Computed values

crystal; symmetry; theory; net magnetic moment μ [μB/atom]
TaHfInO₆; P-1, no. 2; PBE; 0.00